Computed values

1. gaseous CoClBr2, name: dibromochlorocobalt: PBE0-D3(BJ)//ωB97X-D3(BJ) (remark: not checked against measurements; not a one-electron transition, so may not be a spectrum's first strong band) electron affinity at the fixed neutral geometry 4.00 eV, vertical electron detachment energy of the anion 4.64 eV
2. the gas-phase reaction [Ga(NH2)3]2 → 2 Ga(NH2)3: a collision-limit estimate on PBE0-D3(BJ) (remark: not checked against measurements) maximum possible log10 k∞ at 200 °C, k∞ in s⁻¹ 0.9, maximum possible log10 k∞ at 300 °C, k∞ in s⁻¹ 4.0, maximum possible log10 k∞ at 400 °C, k∞ in s⁻¹ 6.3
3. the gas-phase insertion GeH4 + GeH2 → GeH3GeH3: CCSD(T)//ωB97X-D3(BJ) (remark: the same calculation in ωB97M-V missed its lab check on activation energies; part of the path wasn't followed, so the barrier may be higher; its basis overbinds saddles with such heavy atoms, so the barrier is probably too low) Δ‡H at 298 K referenced to the separated reactants (singlet reaction path) -28.3 kJ/mol
4. a single Bi adatom on Si(111), with one H on each top Si atom, unreacted with the surface: r²SCAN+rVV10 (remark: this method missed its lab check; rests on an intact structure that is metastable against reacting with the surface) E_bind vs. free atom (> 0 if bound) 0.18 eV
5. amorphous Ta₂O₅ surface with an OH density of 4.7 nm⁻², reaction O-H* + Ru(tmm)(CO)3 → O-Ru(CO)3(tmm·H)* (Ru(tmm)(CO)3 = tricarbonyl(trimethylenemethane)ruthenium) at a full inhibitor layer of acetylacetone (enol) (bound by Hacac + OH* → C5H7O2* + H2O; 3.1 per nm²), surface cell area 1.27 nm²: r²SCAN+rVV10 (remark: not checked against measurements; one patch of a glass that a learned potential made; the slab has a lower form) transition-state energy relative to the separated reactants 1.20 eV, barrier height measured from the adsorbed state 1.92 eV, ETS(inhibited) − ETS(uninhibited), each at its best site 0.94 eV, energy of the adsorbed products relative to the separated reactants 0.04 eV
6. a-SiO₂ (4.1 OH/nm²), band of the twist of CH2 bonded to C and Si (mixed with the rock of CH3 bonded to C; the higher in wavenumber of 2 such; one mode per cell) at the reacting site after the step O-H* + Si(nPr)Cl3 → O-Si(nPr)Cl2* + HCl, 1.5 nm² surface cell: r²SCAN+rVV10 (remark: one small patch, and a learned potential made the glass; the product may have lower forms) contribution of the assigned motion to the band 36 %
7. beryllium–chlorine neutral-atom pair in isolation, minimum-energy electronic state among those found: scalar-relativistic r²SCAN highest occupied one-electron energy level at an internuclear separation of 0.3 Å -2.44 eV, highest occupied one-electron energy level at an internuclear separation of 0.35 Å -1.28 eV, highest occupied one-electron energy level at an internuclear separation of 0.4 Å -1.42 eV, highest occupied one-electron energy level at an internuclear separation of 0.45 Å -1.52 eV, highest occupied one-electron energy level at an internuclear separation of 0.5 Å -1.59 eV, highest occupied one-electron energy level at an internuclear separation of 0.6 Å -1.62 eV
8. 4H-SiC (space group No. 186), Ti interstitial defect (Tiᵢ), 4H polytype, charge +1, spin 3/2, about C3v symmetry, nucleus: C with 4 Si at 1.79 to 1.89 Å, 4.0 Å from the atom with the most spin, mean of 3 alike: HSE06 A_iso(¹³C) 3.83 MHz, dipolar ¹³C hyperfine coupling constant T (A∥ = a_iso + 2T) 0.55 MHz, net spin within the atom's Voronoi cell 0.012 electrons, integrated s spin density inside the atomic PAW sphere 0.002 electrons, l = 1 component of the spin population in the atom's PAW sphere 0.005 electrons
9. adsorbed SiICH₃ on the silicon-terminated (210) surface of TiSi (indexed with b < c < a): rev-vdW-DF2 (remark: some starts fell apart, so it may be short-lived) total net Bader charge summed over the adsorbate atoms -0.36 e, ΔΦ (after minus before adsorption) at one adsorbate per 0.97 nm² -0.23 eV, highest harmonic vibrational frequency of the adsorbate 3035 cm-1
10. atomic H adsorbed on Si-terminated CoSi2(111) precovered with 4.0 (Cp) per nm², supercell area of 1.49 nm²: RPBE//rev-vdW-DF2 (remark: the same calculation in rev-vdW-DF2 missed its lab check on clean surfaces) formation energy with H₂(g) as the reference state -0.33 eV
11. amorphous InGaZnO4 (cooled at 3 K/ps), O atom (bonded to 1 In and 2 Ga; 3.86 Å from the defect) at an O vacancy (charge +2; the missing O was bonded to 1 In, 1 Ga and 1 Zn; nearest metals Zn at 2.3 Å, Zn at 2.8 Å, Ga at 3.0 Å, Ga at 3.0 Å and In at 3.2 Å): r²SCAN (remark: such values missed their lab check; a learned potential made the glass) ¹⁷O quadrupole coupling constant (C_Q) 3.99 MHz, electric field gradient asymmetry parameter 0.80
12. Zr₅Al₄ (space group No. 193), geometry optimized at the r²SCAN level: PBEsol + Boltzmann transport with a constant mean free path (remark: the same calculation in r2SCAN missed its lab check; so anisotropic that a polycrystal's value can lie far from the mean) effective carrier density derived from the magnitude of the averaged Hall coefficient at 295 K 1.82 ×10²² cm⁻³, carrier Hall mobility normalised to a mean free path of 1 nm at 295 K 1.81 cm2/V·s